Computed values

crystal & space group & case & method & result \\
\hline
CsCl-type TeTh & - & (111) surface plane, terminated by a half layer of Te, with Th beneath & r²SCAN+rVV10 & surface relaxation Δz of the outer Te atoms (relative to the slab center, outward positive) -0.02 angstrom \\
O$_{8}$P$_{2}$Pb$_{3}$ & C2/c, No. 15 & (11-1) surface plane, O-terminated, with PbO$_{3}$ beneath & r²SCAN & surface relaxation Δz of the outer O atoms (relative to the slab center, outward positive) -0.18 angstrom \\
Pr5B2C5 & P4/ncc & (101) surface, ending in C over 2 Pr & r²SCAN & surface relaxation Δz of the outer C atoms (relative to the slab center, outward positive) -1.95 angstrom \\
ScHfN2 & R-3m & (10-11) surface, ending in half a plane of Sc over N & r²SCAN & surface relaxation Δz of the outer Sc atoms (relative to the slab center, outward positive) -0.15 angstrom \\
MnPtS$_{4}$ & C2/m, No. 12 & (100) surface plane, terminated by 2 S, with MnPt beneath & r²SCAN+rVV10 & surface relaxation Δz of the outer S atoms (relative to the slab center, outward positive) 0.02 angstrom \\
Ba$_{2}$Pt & R-3m, No. 166 & (10-110) surface plane, Ba-terminated, with Pt beneath & r²SCAN+rVV10 & surface relaxation Δz of the outer Ba atoms (relative to the slab center, outward positive) -0.11 angstrom \\
Ir$_{2}$MgO$_{6}$ & P4$_{2}$/mnm, No. 136 & (100) surface plane, terminated by 3 O, with MgIr$_{2}$ beneath & r²SCAN & surface relaxation Δz of the outer O atoms (relative to the slab center, outward positive) 0.14 angstrom \\
Br$_{4}$Os & Pbca, No. 61 & (010) surface plane, Br-terminated, with Br and Os beneath & r²SCAN+rVV10 & surface relaxation Δz of the outer Br atoms (relative to the slab center, outward positive) -0.01 angstrom \\